1. ReSSe (P3m1, trigonal): rVV10 compression modulus 37 GPa
2. Ti$_{2}$Pt$_{3}$Ga (P4/mmm, tetragonal): MACE-MPA-0 (machine-learned potential) compression modulus 172 GPa